{"compound": "BaLu2O4", "space_group": "Pnma, #62", "method": "r2SCAN, of the electrons alone, at long wavelengths", "refractive index anisotropy (Δn)": 0.032, "optical index n": 2.023}
{"compound": "NiPdGe", "space_group": "P4/nmm", "method": "anisotropic Eliashberg theory in r2SCAN", "Tc (anisotropic Eliashberg, r2SCAN, any SOC correction included) [K]": 0.0}
{"compound": "Ti4CrBi2", "space_group": "I4/mcm, #140", "system": "double counting: fixed, kelvin: 600, wavelength: 365", "method": "r2SCAN+DMFT at 600 K with a fixed double counting", "band gap in the paramagnetic state (DMFT optics) [eV]": 0.0, "reflectivity at 365 nm (DMFT) [%]": 53, "optical absorption coefficient α at λ = 365 nm (DMFT) [per μm]": 106.2, "∫σ_DMFT(ω)dω/∫σ_band(ω)dω for ħω below 0.5 eV [%]": 104, "solar absorptivity of the planar metal surface from dynamical mean-field theory [%]": 45, "visible light transmittance of a 10 nm metal film (DMFT) [%]": 20}
{"compound": "LiAsF6·H2O", "space_group": "Imma, #74", "method": "the Bethe-Salpeter equation for an X-ray absorption spectrum (on r2SCAN's bands)", "remark": "at one of F's 2 sites", "Bethe–Salpeter F 1s photoabsorption cross section at the lowest-energy peak [Mb]": 1.98}
{"compound": "Pd3Bi2S2", "space_group": "I213, #199", "method": "r2SCAN+rVV10", "ωp,a [eV]": 3.44, "unscreened plasma frequency along b [eV]": 3.44, "ħω_p,c [eV]": 3.44, "maximum plasma frequency over all directions [eV]": 3.44}
{"compound": "LaPd2GeSb", "space_group": "P4/nmm, #129", "method": "r2SCAN+rVV10", "density [g/cm³]": 8.64, "energy above the convex hull of competing phases [meV per atom]": 89, "cohesion energy [eV per atom]": 4.87, "N(EF) [per eV per atom]": 0.52}
{"compound": "LaAl5", "space_group": "P6/mmm, #191", "method": "r2SCAN", "density [g/cm³]": 3.79, "energy above the convex hull of competing phases [meV per atom]": 36, "cohesion energy [eV per atom]": 3.93, "N(EF) [per eV per atom]": 0.49}
{"compound": "K2Sb4S7", "space_group": "C2/c, #15", "method": "r2SCAN+rVV10", "calculated minimum direct band gap [eV]": 1.81}
{"compound": "MgNiGe2O6", "space_group": "C2/c", "system": "(130) surface", "method": "r2SCAN", "surface formation energy [J/m^2]": 1.1}
{"compound": "3C-Ag", "observed": "shear modulus = 30.3 GPa (fcc), Young's modulus = 78 GPa", "method": "r2SCAN", "G-modulus [GPa]": 29, "Young's modulus E [GPa]": 80}
{"compound": "MgAl2SnAs4", "space_group": "I-42m", "method": "HSEsol", "calculated band gap [eV]": 1.9}
{"compound": "ScCoSi", "space_group": "Pnma, #62", "method": "PBEsol", "bulk modulus B0 [GPa]": 152}
{"compound": "PbGeTeO6", "space_group": "P312", "method": "r2SCAN", "high-frequency dielectric constant ε∞ (r2SCAN)": 4.07}
{"compound": "YCrO3", "space_group": "Pnma", "method": "r2SCAN", "κ-weighted median phonon MFP (r2SCAN, BTE, 300 K) [nm]": 65.2, "four-phonon scattering fraction for heat-carrying modes at 300 K from the Boltzmann transport equation with r2SCAN [%]": 5.1}
{"compound": "Ag2HgSiSe3S", "space_group": "Pmn21, #31", "method": "DD-r2SCANH with spin-orbit coupling", "calculated band gap [eV]": 1.4}
{"compound": "TiVO3", "space_group": "R-3", "method": "r2SCAN+U", "total magnetic moment per atom [μ_B/atom]": 0.0}